{"formula": "MnBeSe2", "sg": "I-42d, No. 122", "xc": "r²SCAN", "remark": "not the ground state", "heat of formation [eV per atom]": -0.89}
{"formula": "Zr4PtGa", "sg": "I422", "xc": "MS-B86bl", "remark": "doubtful: it includes the strain energy of another functional's geometry", "heat of formation [eV per atom]": -0.66}
{"formula": "TiMo3", "sg": "Immm, No. 71", "xc": "BEEF-vdW", "remark": "doubtful: it includes the strain energy of another functional's geometry", "heat of formation [eV per atom]": -0.12}
{"formula": "NaCd2InSe4", "sg": "I-42m", "xc": "MS0", "heat of formation [eV per atom]": -0.75}
{"formula": "NaPdSb", "sg": "P63/mmc, No. 194", "xc": "HSE06", "heat of formation [eV per atom]": -0.50}
{"formula": "EuNi", "sg": "Cmcm, No. 63", "xc": "GGA-PBEsol", "heat of formation [eV per atom]": -0.21}
{"formula": "La4AsSe7", "sg": "P-4m2, No. 115", "xc": "HSE06", "heat of formation [eV per atom]": -1.86}
{"formula": "CaIn4As2", "sg": "C2/m", "xc": "r²SCAN", "heat of formation [eV per atom]": -0.35}
{"formula": "Bi2Sb4Se9", "sg": "P-1, No. 2", "xc": "rev-vdW-DF2", "heat of formation [eV per atom]": -0.31}
{"formula": "Ba2RuHgN", "sg": "P4/mmm, No. 123", "xc": "HSE06", "heat of formation [eV per atom]": -0.40}
{"formula": "Cu8Ge", "sg": "I4/mmm", "xc": "GGA-PBEsol", "heat of formation [eV per atom]": -0.02}
{"formula": "Hf5Pt3", "sg": "P4/mmm, No. 123", "xc": "PET-OMat-S (machine-learned potential)", "heat of formation [eV per atom]": -0.81}
{"formula": "TiSn3S6Se2", "sg": "R-3m", "xc": "LDA", "remark": "doubtful: it includes the strain energy of another functional's geometry", "heat of formation [eV per atom]": -0.67}
{"formula": "Lu4FeZn3", "sg": "P4/mmm, No. 123", "xc": "LDA", "remark": "doubtful: it includes the strain energy of another functional's geometry", "heat of formation [eV per atom]": -0.27}
{"formula": "CaC2", "sg": "P42/mnm", "xc": "r²SCAN", "heat of formation [eV per atom]": -0.17, "expt.": "CaC2 (C11, I4/mmm): formation enthalpy -59.8 kJ/mol, or -0.207 eV/atom (298 K)"}
{"formula": "SrScPt2Ga2", "sg": "P-3m1, No. 164", "xc": "HSE06", "heat of formation [eV per atom]": -1.07}